Computed values

orthorhombic PtCo₂Si₆ (Immm), (001) facet, 11.5 Å film by PBE => E_vac − EF 4.86 eV
rhombohedral InSbSe₃ (R3m), two-dimensional structure, 1 layer by LDA (remark: doubtful) => ionization energy 5.89 eV
tetragonal V₅S₄ (I4/m), (110) facet, 18.8 Å film by AM05 => E_vac − EF 3.45 eV
monoclinic MgCd₂Se₂S (P2₁) by MACE-MPA-0 (machine-learned potential) => transverse wave speed cT in a polycrystalline solid 1.864 km s⁻¹, Debye temperature from elastic constants 205.8 K
monoclinic Hf₃NbN₄ (C2/m) by PET-OMAD-S (machine-learned potential) => lowest q = 0 optical phonon frequency ν_opt (minus sign if imaginary) 73.90 cm⁻¹
rhombohedral WTi₃C₄ (R3̄m), (112̄0) facet, 4.6 Å film by PBEsol => E_vac − EF 3.89 eV
wurtzite ZnSe by PBEsol => theoretical largest Eg near the Fermi energy 1.298 eV, theoretical gap between the highest occupied and lowest unoccupied levels 1.298 eV [experimental value: band gap 2.8 eV (wurtzite)]
w-BN (P6₃mc), (112̄0) facet, 6.4 Å film by LDA => conduction band minimum below the vacuum level 3.30 eV [experimental value: BN (cubic, F-43m): electron affinity -0.3 eV]
tetragonal InGa₂AsP₂ (P4mm) by PBE => cell volume per atom 20.1 A^3/atom
trigonal TiSnSe (P3m1), selenium-site phosphorus, 1 in 9 by PBE => electronic DOS in a window of about ±0.4 eV centered on the Fermi energy 0.616 states/eV per atom
tetragonal Ag₂GaAlS₄ (I4̄) by WC => theoretical largest Eg near the Fermi energy 1.585 eV, theoretical gap between the highest occupied and lowest unoccupied levels 1.585 eV
monoclinic Cu₂GeS₃, (010) facet, 11.1 Å film by r2SCAN => conduction band minimum below the vacuum level 4.56 eV